Simulation summary

Formula; Space group; System; Functional; Remark; Result
HfO2:(Ba,Nb) in the polar Pca2₁ phase, on 6.25% and 12.5% of cation sites respectively; -; stress-free, one Hf26Nb4Ba2O64 SQS, monodomain, 1 = long axis, 3 = polarization direction with fluorite as the nonpolar reference; hybrid DFT (HSE06); not checked against measurements; "stress-form piezoelectric constant (e33) -1.92 C m⁻²; stress-form piezoelectric constant (e31) -3.46 C m⁻²; stress-form piezoelectric constant (e32) -2.47 C m⁻²; stress-form piezoelectric constant (e15) -0.56 C m⁻²; stress-form piezoelectric constant (e24) 0.31 C m⁻²"
protolysis of Ta(C5H5)(CO)4 with N2H4 in the gas phase, yielding Ta(NH2NH)(CO)4 + CpH; -; -; ωB97X-D3(BJ); -; "entropy of the singlet transition state relative to the separated reactants at 298 K and 1 bar -182.8 J/(mol K); zero-point energy correction to the activation enthalpy from separated reactants (singlet pathway) -9.5 kJ/mol"
the gas-phase protolysis TiCp(OH)Cl2 + H2O → TiCp(OH)2Cl + HCl; -; -; r2SCAN-D4//ωB97X-D3(BJ); the same calculation in ωB97M-V missed its lab check on transition metals' reaction enthalpies; enthalpy change from reactants to products at 298 K 30.7 kJ/mol
monoclinic (P21/c) ZrO2 with Sn on 6.25% of the cation sites; -; clamped to the polar phase's (001) plane at 0% biaxial strain, in its own lowest orientation, one quasi-random Zr30Sn2O64 cell; r2SCAN+rVV10; -; "ECN of Sn 6.6; mean bond distance of Sn to its bonded neighbours 2.118 angstrom; ECN of Zr 6.7; mean bond distance of Zr to its bonded neighbours 2.142 angstrom; ECN of O 3.4; mean bond distance of O to its bonded neighbours 2.140 angstrom"
amorphous In-Ga-Zn oxide (In:Ga:Zn = 5:1:6); -; "In atom (bonded to 5 O; 3.78 Å from the defect) at an O vacancy holding one H (charge -1; as H on metal; the missing O was bonded to 2 In and 2 Zn; nearest metals Zn at 2.0 Å, In at 2.0 Å, Zn at 2.2 Å, In at 2.4 Å and Zn at 3.1 Å)"; LAK on r2SCAN geometries; "such values missed their lab check, which had only other elements; a learned potential made the glass; it may ionize in a larger cell; metals trap two of the electrons, and in HSE06 such forms are almost never as stable as charge +1; the sign means little, as η is near 1"; ¹¹⁵In NQCC (C_Q) -262 MHz
diamond-cubic Ge; Fd-3m; Al on Ge's site next to As on Ge's site, at the measured lattice, charge 0, C3v symmetry, atom: the defect's Al, with 3 Ge and 1 As as neighbours; DFT (r2SCAN); -; "largest eigenvalue of the on-site force-constant matrix (all other atoms held fixed) 11.5 eV/Å²; on-site force constant along the intermediate principal axis (all other atoms fixed) 11.5 eV/Å²; self-force constant along the softest principal axis with the rest of the lattice frozen 9.45 eV/Å²"
La substituting for Mo in free-standing monolayer 2H-MoSe2; -; -; r2SCAN+rVV10; such values missed their lab check; "(2-/1-) thermodynamic transition level above the valence band edge 1.55 eV; (2-/1-) thermodynamic transition level below the conduction band edge 0.02 eV; (-1/-2) transition level referenced to vacuum -4.03 eV"
bare Si(100), with buckled dimers (p(2×2)); -; one impact of a neutral 25 eV Ne atom, incident along the normal, aimed at a point 0.1 Å from the highest Si atom, on a line that passes 0.10 Å from Si at the top and 1.82 Å from Si 1.4 Å below the top, slab at 0 K, at the moment of the greatest force on the projectile; RPBE on r2SCAN geometries; "not checked against measurements; one trajectory, not a mean"; potential energy relative to the slab at rest and the projectile at infinity 14.76 eV
gas-phase formation of MoO2BrCl and HCl from MoO2Cl2 and HBr by protonolysis; -; -; PW6B95-D3(BJ)//ωB97X-D3(BJ); the same calculation in ωB97M-V missed its lab check on transition metals' reaction enthalpies; enthalpy change from reactants to products at 298 K -5.6 kJ/mol
a-GeSe; -; reaction Ge-Ge + H2 → Ge-H + H-Ge of one molecule with one Ge-Ge bond, at one representative 2.72 Å bond, attacked Ge coordinated to 2 Se and 1 Ge, leaving Ge coordinated to 2 Se and 2 Ge at 114°, 115° and 127° to that bond; PBE0-D3(BJ) on r2SCAN+rVV10 geometries; a learned potential made the glass; "calculated band gap at Γ of the host cell before the molecule is added 1.99 eV; calculated reactant-state energy gap of the cell at the Gamma point (molecule alongside) 2.02 eV; calculated HOMO–LUMO gap of the transition-state cell at Γ 2.16 eV; calculated Eg(Γ) of the product cell 2.10 eV"
cubic diamond (carbon); -; substitutional molybdenum, 1E20 defects/cm3 of charge +2, Mo relaxes away from the ideal site, phonon scattering by carriers not included; r2SCAN + T-matrix and Boltzmann transport; this method missed its lab check on dopants that give free carriers; "mean phonon scattering rate at 4 THz due solely to defect-induced IFC changes 0.47 ns⁻¹; mean phonon scattering rate at 6 THz due solely to defect-induced IFC changes 2.6 ns⁻¹; mean phonon scattering rate at 8 THz due solely to defect-induced IFC changes 9.2 ns⁻¹; mean phonon scattering rate at 12 THz due solely to defect-induced IFC changes 91 ns⁻¹; mean phonon scattering rate at 16 THz due solely to defect-induced IFC changes 190 ns⁻¹; mean phonon scattering rate at 24 THz due solely to defect-induced IFC changes 170 ns⁻¹"
3C-SiC; F-43m; Al on Si's site next to B on Si's site, 3C polytype, charge -1, spin 1/2, about Cs symmetry, nucleus: Al with 4 C at 1.96 to 2.12 Å, part of the defect, 2.12 Å from the atom with the most spin; r2SCAN on HSE06 geometries; -; "e²qQ/h of ²⁷Al 11.3 MHz; spin density integrated over the atom's Voronoi cell 0.055 electrons"
NbAs; I41md; free-standing 2.95 nm thick (001) film, 20 atomic layers, unlike faces with the top one Nb-terminated, with 8.3 F atoms/nm² adsorbed in an ordered layer on the top face, 300 K, current along the more conductive in-plane <100> axis; RPBE on rescaled r2SCAN geometries; not checked against measurements; "ballistic conductance per unit width 8.76 G₀/nm; Sharvin conductance per unit area 0.229 ×10¹⁵ S/m²; bulk-normalized ballistic conductance per area 4.28; σ/σ_bulk (same constant τ) 3.41; ballistic conductance ratio G/G_clean (same crystallographic direction) 1.22"
(10-14) MnCl2 surface; -; reaction Mn(HCOO)2* → Mn vacancy + Mn(HCOO)2(g) at a top Mn atom (originally bonded to 5 Cl), cell area 1.58 nm²; rev-vdW-DF2//r2SCAN+rVV10; not checked against measurements; desorption energy of the volatile etch product 2.40 eV
fluorinated m-HfO2(-111) at a coverage of 18.3 F atoms nm⁻²; -; "surface Hf atom (bonded to 3 O and 4 F, and to O of the adsorbate; 2.2 Å below the adsorbate-free surface's top heavy atom) beside intact adsorbed O3, coverage 0.76 × 10¹⁴ cm⁻²"; HSE06 ΔSCF on r2SCAN+rVV10 geometries; "its lab check passed, but had no case like this; the surface is metastable, as it has a lower form; its calibration, in a metal, may not carry over; less sure for a transition metal in a compound"; Hf 4f7/2 binding energy (referenced to the vacuum level of the adsorbate-free surface, calibrated to one measured line) 25.03 eV
bare rutile GeO2(110); -; reaction Ge(acac)4* + 4 H* (on O) → Ge vacancy holding 4 H + Ge(acac)4(g) at a top Ge atom (originally bonded to 5 O), 1.43 nm² cell; ωB97M-V//r2SCAN+rVV10; "not checked against measurements; crowded by its periodic images; sensitive to the slab's thickness"; desorption energy of the volatile etch product 3.74 eV
a-GaZnO (Ga:Zn = 5:1); -; "Zn atom (neighbours O at 1.94, 1.99, 2.01, 2.04 and 2.41 Å; nearest metal Ga at 2.77 Å; 3.93 Å from the defect) at interstitial H (charge +1; as a hydroxyl; nearest metals Ga at 2.5 Å, Ga at 2.6 Å, Ga at 2.6 Å, Ga at 2.7 Å and Ga at 3.3 Å)"; DFT (r2SCAN); "such values missed their lab check; a learned potential made the glass; includes a lasting rearrangement of the glass"; "C_Q(⁶⁷Zn) -14.3 MHz; quadrupolar asymmetry parameter ηQ 0.87"
amorphous Ga-Zn oxide (Ga:Zn = 1:1); -; Ga atom (bonded to 4 O at 1.81 to 1.93 Å), defect-free, quenched sample 3; DFT (r2SCAN); "such values missed their lab check; a learned potential made the glass"; "NQCC C_Q for Ga-71 -13.8 MHz; quadrupolar asymmetry parameter ηQ 0.85"
interstitial H atom near the interface of an Al2O3 layer on Ge(001); -; 2.2 Å into the Ge from interface 2, the lower (001) face of Ge against Al2O3, bonded to 1 O at charge +1, bonded to 1 Ge at charge -1; DFT (r2SCAN); "one site in one model; one charge is only metastable; its depth differs with its charge; the same calculation in HSE06 missed its lab check"; "energy of the +1/0 charge transition level above the valence-band maximum of germanium 1.23 eV; energy of the +1/-1 charge transition level above the valence-band maximum of germanium 0.69 eV"
O_i point defect near the interface of a-Al2O3 on a-InGaZnO4; -; 5.0 Å from interface 2 in a-Al2O3, bonded to 1 O for q = +2 and to 3 Al for q = -2, EF at the VBM of a-InGaZnO4, relative to O2 molecules; hybrid DFT (HSE06); "one site in one model; not converged with the cell's size; its depth differs with its charge; not checked against measurements"; "formation energy for a defect charge of +2 -1.07 eV; formation energy for a defect charge of -1 3.18 eV"
bare W(110); -; ordered monolayer of the carboxylic acid C12H25NO2 (R-COOH → RCOO* + ½ H2, R = 11-aminoundecyl), 4.72 molecules per nm², 1 per cell; optB88-vdW on rev-vdW-DF2 geometries; "this kind of calculation missed its lab check; such changes were mostly too negative; noisy by about 0.05 eV; a carboxylate has bent over, and binds through its carbon too"; work function change upon coating -1.87 eV
CO adsorbed on the θ-phase CuAl2 (101) surface, Al/Cu-terminated; -; A = 1.41 nm²; optB88-vdW//rev-vdW-DF2; "not checked against measurements; the surface itself rearranges; at best metastable in rev-vdW-DF2; a forced packing, past saturation"; E_ads per adsorbate at 17.1 nm⁻² (average, negative = bound) -0.45 eV
a-La2Si2O7; -; reaction Si-O + HCl → Si-Cl + H-O of one molecule with one Si-O bond, at one 1.61 Å bond picked for a low transition state, with the attacked Si bonded to 4 O, and the leaving O to 1 Si and 2 La at angles of 99° and 109° to the bond, before the molecule comes; r2SCAN+rVV10; a learned potential made the glass; "atoms-in-molecules (AIM) charge on the Si undergoing attack 3.21 e; leaving O Bader charge -1.52 e"
lone Ni adatom at a step of Ta(110) whose edge runs along a close-packed row; -; -; transition-state theory on PBEsol; "the same calculation in r2SCAN+rVV10 missed its lab check on barriers; the prefactor is assumed, and may be tenfold off"; "exchange rate per path for step descent at 25 °C 0.051 s⁻¹; exchange rate per path for step descent at 100 °C 27 s⁻¹; exchange rate per path for step descent at 250 °C 34000 s⁻¹; exchange rate per path for step descent at 400 °C 1.8e+06 s⁻¹"
In-Ga-Zn oxide (amorphous, 1:3:2 metal atomic ratio); -; "Ga atom (bonded to 4 O; 3.08 Å from the defect) at an O vacancy holding two H (charge 0; as two H on metals; the missing O was bonded to 2 Ga and 2 Zn; nearest metals Zn at 1.9 Å, Ga at 2.0 Å, Ga at 2.1 Å, Zn at 2.4 Å and Zn at 3.4 Å)"; LAK on r2SCAN geometries; "such values missed their lab check; a learned potential made the glass"; NQCC C_Q for Ga-71 14.3 MHz
thermal ALD of Ni2Al3 on Al-terminated Ni2Al3(10-11) from Ni(tmeda)Cl2, then Al(CH3)2Cl, then H2; -; doses: 10 Pa for 2 s then 100 Pa for 10 s then 100 Pa for 10 s, with 5 s purges, tmeda: tetramethylethylenediamine; a mean-field microkinetic model on r2SCAN+rVV10//rev-vdW-DF2 (worse than guessing on published processes); "this model missed its lab check; the precursor already loosens a ligand as it lands; the model has no sink for the precursor's carbon, so any that stays limits growth; the precursor may be bound too weakly, as this method favours another spin; no growth of Ni2Al3, with solid C favoured; that may be false, as this functional puts deposition too far uphill; the co-reactant alone keeps depositing its own metal"; "net growth per cycle (GPC) of Al at 300 °C 0.79 atoms/nm²; net growth per cycle (GPC) of Ni at 300 °C 0.053 atoms/nm²"
interstitial O at the coincidence interface of tetragonal MoSi2(110) with N-terminated WC-type TaN(0001); -; one solute atom per 0.71 nm², matched at 4:9 surface cells, rotated by 0.1°, TaN strained by 2.8% and 2.5%; DFT (r2SCAN); "this method missed its lab check; an idealized interface, with no sites tried inside the TaN; the fracture surfaces are metastable; the host has moments that may be an artifact"; "Δ(2γ_int) per solute atom in the Rice-Wang model, solute on the MoSi2 fracture surface (negative = embrittling) -0.84 eV; ΔW_sep/A, solute on the MoSi2 fracture surface -0.19 J m-2"
clean Mo(110); -; band of the antisymmetric C-H stretch of CH3 bonded to three Mo (one mode per cell) at the reacting site after the step GaMe3 → GaMe2* + Me*, simulation cell of 1.1 nm²; r2SCAN+rVV10; "not checked against measurements; the product may have lower forms"; out-of-plane IR intensity per cell 0.0 km/mol
zinc-blende SiGe; F-43m; Pt on Si's site, an ordered alloy, charge +1, spin 1/2, about C3v symmetry, nucleus: Ge with 3 Si at 2.39 to 2.42 Å and 1 Pt at 2.43 Å, 2.43 Å from the atom with the most spin, mean of 3 alike; hybrid DFT (HSE06); "sensitive to the k-mesh; rough, as it's sensitive to the k-mesh; the isotropic part lacks core polarization"; "⁷³Ge principal hyperfine coupling constant of smallest magnitude 0.09 MHz; germanium-73 hyperfine tensor eigenvalue with the middle absolute value -0.47 MHz; ⁷³Ge principal hyperfine coupling constant (largest in magnitude) -5.67 MHz"
(100) HfF4 surface; -; reaction Hf(en)* + 4 F* → Hf vacancy + HfF4(en)(g) (en = ethylenediamine) at a top Hf atom (originally bonded to 6 F), cell area 1.52 nm²; r2SCAN+rVV10; not checked against measurements; desorption energy of the volatile etch product 4.61 eV
wurtzite GaN; P63mc; Re on Ga's site, charge +1, spin 1/2, about Cs symmetry, nucleus: Ga with 4 N at 1.93 to 1.98 Å, 3.25 Å from the atom with the most spin, mean of 2 alike; PBEsol on HSE06 geometries; -; "e²qQ/h for ⁶⁹Ga 15.2 MHz; spin density integrated over the atom's Voronoi cell 0.001 electrons"
In-Ga-Zn oxide (amorphous, 10:1:1 metal atomic ratio); -; "In atom (neighbours O at 2.03, 2.07, 2.10 and 2.15 Å; nearest metal In at 3.21 Å; 2.39 Å from the defect) at an O vacancy holding one H (charge 0; as H on metal; the missing O was bonded to 2 In and 1 Ga; nearest metals In at 2.1 Å, Ga at 2.2 Å, In at 2.4 Å, Zn at 3.8 Å and In at 3.9 Å)"; HSE06 on r2SCAN geometries; "a learned potential made the glass; it may ionize in a larger cell; this form is never the stable one in HSE06"; "spin-up minus spin-down s-electron count in the atomic PAW sphere 0.008 electrons; p-projected spin density integrated over the atomic PAW sphere 0.009 electrons; d-projected spin population within the atomic PAW sphere 0.006 electrons"